Within DFT-PBE, a copper atom occupying an iridium lattice site in C15 LaIr2 (25% Cu-doped) is found to have a near-Fermi-level density of states (DOS, window half-width ≈ 0.4 eV) of 0.732 states/eV per atom.

FeCoTi2 in #225 was studied in DFT-r2SCAN (remark: doubtful), where its near-Fermi-level density of states (DOS, window half-width ≈ 0.4 eV) equals 0.485 states/eV per atom, its spin polarisation in the vicinity of the Fermi level equals 46.84 %, its G_H equals 88.42 GPa, its Hill Young's modulus E_H equals 221.9 GPa, its largest on-site spin moment equals 1.417 μ_B and its ΔE_mix vs. Pm-3m FeTi and Pm-3m CoTi equals -6.530 meV/atom.

Within GFN1-xTB (tight binding), a neutral O vacancy (site 3 of 3) in NbTi3O8 in Cmmm (24-atom cell) is found to have a near-Fermi-level density of states (DOS, window half-width ≈ 0.4 eV) of 0.661 states/eV per atom.

Within DFT-PBE, a bismuth atom occupying a lead lattice site in PbCdTe2 in #166 (1 out of 7) is found to have a near-Fermi-level density of states (DOS, window half-width ≈ 0.4 eV) of 0.155 states/eV per atom.

Neutral antisite tungsten on the hafnium sublattice (site 1 of 2) in Hf2Nb3WN6 in #156 (48 atoms/cell) was studied in r2SCAN+D3(BJ), where its near-Fermi-level density of states (DOS, window half-width ≈ 0.4 eV) equals 0.304 states/eV per atom.

Within DFT-PBE, Hf2Nb4B3C2 in C2 is found to have a near-Fermi-level density of states (DOS, window half-width ≈ 0.4 eV) of 0.366 states/eV per atom and a ΔE_mix vs. C2 Hf2Nb4C5 and C2 Hf2Nb4B5 of -6.837 meV/atom.

Within DFT-PBEsol, LaPrZn6Si4 in #191 is found to have a near-Fermi-level density of states (DOS, window half-width ≈ 0.4 eV) of 0.909 states/eV per atom, a spin polarisation in the vicinity of the Fermi level of 47.96 % and a largest on-site spin moment of 2.077 μ_B.

Within PW91, a vanadium atom occupying a tungsten lattice site in α-WSi2 (11.1% V-doped) is found to have a near-Fermi-level density of states (DOS, window half-width ≈ 0.4 eV) of 0.185 states/eV per atom.

A tin atom occupying an antimony lattice site in InGaAsSb in #156 (25% Sn-doped, at a (0001) biaxial strain of +0.5% (ordered structure's axes)) was studied in DFT-r2SCAN, where its near-Fermi-level density of states (DOS, window half-width ≈ 0.4 eV) equals 0.168 states/eV per atom.

An iron atom occupying a cobalt lattice site (site 1 of 4) in Co2Cu in #164 (4.17% Fe-doped) was studied in DFT-PBEsol, where its near-Fermi-level density of states (DOS, window half-width ≈ 0.4 eV) equals 0.901 states/eV per atom, its spin polarisation in the vicinity of the Fermi level equals -52.75 %, its net spin magnetic moment per cell equals 38.29 μ_B and its largest on-site spin moment equals 2.484 μ_B.

An indium atom occupying a silicon lattice site (next to 4 Ge) in Si4CGe3 in #160 (25% In-doped) was studied in GFN1-xTB (tight binding), where its near-Fermi-level density of states (DOS, window half-width ≈ 0.4 eV) equals 0.261 states/eV per atom.

Within DFT-r2SCAN, InP3 in R-3m (remark: doubtful) is found to have a near-Fermi-level density of states (DOS, window half-width ≈ 0.4 eV) of 0.103 states/eV per atom.

Within rVV10, NiGaS2Br2 in #25 is found to have a near-Fermi-level density of states (DOS, window half-width ≈ 0.4 eV) of 0.431 states/eV per atom and a largest on-site spin moment of 0.000 μ_B.

A copper atom occupying a gold lattice site (next to 6 Ga and 3 Mg) in MgAuGa in #157 (1 out of 9) was studied in DFT (LDA), where its near-Fermi-level density of states (DOS, window half-width ≈ 0.4 eV) equals 0.286 states/eV per atom.

Within DFT-PBE, a cadmium atom occupying an aluminum lattice site in Ti4AlGeC2 in #187 (1 in every 4, with -1.2% equibiaxial strain parallel to (0001) in the ordered crystal's frame) is found to have a near-Fermi-level density of states (DOS, window half-width ≈ 0.4 eV) of 0.430 states/eV per atom.

A sheet of Nb2TeSSe2 was studied in DFT-r2SCAN, where its near-Fermi-level density of states (DOS, window half-width ≈ 0.4 eV) equals 0.500 states/eV per atom.

Within DFT-PBE, N substituting for O (2-fold site) in CuAlSnO4 in Imma (12.5% N) is found to have a near-Fermi-level density of states (DOS, window half-width ≈ 0.4 eV) of 0.216 states/eV per atom, a spin polarisation in the vicinity of the Fermi level of -58.96 %, a net spin magnetic moment per cell of 1.083 μ_B and a largest on-site spin moment of 0.331 μ_B.

Within PBE+D3(BJ), Ta2Mo2SSe7 in #156 is found to have a near-Fermi-level density of states (DOS, window half-width ≈ 0.4 eV) of 0.370 states/eV per atom.

Within r2SCAN+SOC, P substituting for C (site 2 of 2) in Ta2NbC3 in C2/m (1 in 15) is found to have a near-Fermi-level density of states (DOS, window half-width ≈ 0.4 eV) of 0.329 states/eV per atom.

rock-salt HfN in #225 was studied in RPBE, where its near-Fermi-level density of states (DOS, window half-width ≈ 0.4 eV) equals 0.310 states/eV per atom.

A bismuth atom occupying a titanium lattice site in a sheet of TiSe2 (25% Bi-doped) was studied in optB88-vdW (remark: doubtful), where its near-Fermi-level density of states (DOS, window half-width ≈ 0.4 eV) equals 0.366 states/eV per atom.

A neutral N vacancy in Ti2CN in P4/mmm (32-atom cell) was studied in PW91, where its near-Fermi-level density of states (DOS, window half-width ≈ 0.4 eV) equals 0.296 states/eV per atom.

A neutral Si-on-Li antisite (11-fold site) in Li2Si in R-3m (24-atom cell) was studied in DFT-PBE, where its near-Fermi-level density of states (DOS, window half-width ≈ 0.4 eV) equals 0.258 states/eV per atom.

Within DFT-PBE, neutral antisite germanium on the tin sublattice in ordered Sn0.125Ge0.75Si0.125 in #156 (32 atoms/cell) is found to have a near-Fermi-level density of states (DOS, window half-width ≈ 0.4 eV) of 0.069 states/eV per atom.